Simulation summary

Y12Co6Ag [Im-3, no. 204] was studied in r²SCAN, where its log moment slope with log volume equals 3.69 and its hydrostatic bulk modulus equals 48.3 GPa.
Within r²SCAN, Fe6Ni2Pt [C2/m, no. 12] is found to have a log moment slope with log volume of 0.46 and a hydrostatic bulk modulus of 191 GPa.
Within r²SCAN, Mn2GaV2Se8 [Imm2] is found to have a log moment slope with log volume of 0.46 and a hydrostatic bulk modulus of 50.3 GPa.
Within r²SCAN, CuMg2IrO6 [P2_1/c, no. 14] is found to have a log moment slope with log volume of 1.32 and a hydrostatic bulk modulus of 121 GPa.
Within r²SCAN, La2AuGe [P2_1/m, no. 11] is found to have a log moment slope with log volume of -0.41 and a hydrostatic bulk modulus of 64.2 GPa.
RuPd7 [Fm-3m, no. 225] was studied in r²SCAN, where its log moment slope with log volume equals 2.14 and its hydrostatic bulk modulus equals 184 GPa.
Within r²SCAN, ErHg2 [P6/mmm] (remark: 4f moments left out) is found to have a log moment slope with log volume of -0.83 and a hydrostatic bulk modulus of 74.4 GPa.
Within r²SCAN, PrMnSi2 [Cmcm, no. 63] (remark: 4f moments left out) is found to have a log moment slope with log volume of 1.23 and a hydrostatic bulk modulus of 82.1 GPa.
Within r²SCAN, WFe2B [Cmcm, no. 63] is found to have a log moment slope with log volume of 1.85 and a hydrostatic bulk modulus of 256 GPa.
Within r²SCAN, Ni2RhPt3 [P4/mmm, no. 123] is found to have a log moment slope with log volume of 1.20 and a hydrostatic bulk modulus of 241 GPa.
Within r²SCAN, MoCoNi6 [Amm2] is found to have a log moment slope with log volume of 1.48 and a hydrostatic bulk modulus of 228 GPa.
Y2NiRu [Fm-3m, no. 225] was studied in r²SCAN, where its log moment slope with log volume equals 4.36 and its hydrostatic bulk modulus equals 100 GPa.
SrCu4F12 [Im-3, no. 204] was studied in r²SCAN, where its log moment slope with log volume equals -0.56 and its hydrostatic bulk modulus equals 42.2 GPa.
C14H12MnN2O6 [P2_1/c, no. 14] was studied in r2SCAN+rVV10, where its log moment slope with log volume equals 0.00 and its hydrostatic bulk modulus equals 11.5 GPa.
Within r²SCAN, MoNi6Cu [P4/mmm, no. 123] is found to have a log moment slope with log volume of 2.38 and a hydrostatic bulk modulus of 229 GPa.
Within r²SCAN, Fe2Pd4Au3 [C2/m, no. 12] is found to have a log moment slope with log volume of 0.25 and a hydrostatic bulk modulus of 168 GPa.
Within r²SCAN, Zr2CoZn [P4/mmm, no. 123] is found to have a log moment slope with log volume of 0.87 and a hydrostatic bulk modulus of 121 GPa.
Within r²SCAN, In2CrS4 [Imma, no. 74] is found to have a log moment slope with log volume of 0.24 and a hydrostatic bulk modulus of 73.6 GPa.
Within r²SCAN, Nb4V2Mo3 [P-3m1] is found to have a log moment slope with log volume of 7.16 and a hydrostatic bulk modulus of 190 GPa.
Within r2SCAN+U, Cu3Fe4(PO4)6 [P-1, no. 2] is found to have a log moment slope with log volume of 0.04 and a hydrostatic bulk modulus of 113 GPa.
Mn3B4 [Immm] was studied in r²SCAN, where its log moment slope with log volume equals 1.11 and its hydrostatic bulk modulus equals 239 GPa.
Ba8Zn2Ga [C2/m, no. 12] was studied in r²SCAN, where its log moment slope with log volume equals 4.04 and its hydrostatic bulk modulus equals 10.2 GPa.
La2IrS5 [Pbam, no. 55] was studied in r²SCAN, where its log moment slope with log volume equals 3.60 and its hydrostatic bulk modulus equals 78.6 GPa.
YSc5Pd4 [P4/mmm] was studied in r²SCAN, where its log moment slope with log volume equals -1.08 and its hydrostatic bulk modulus equals 87.1 GPa.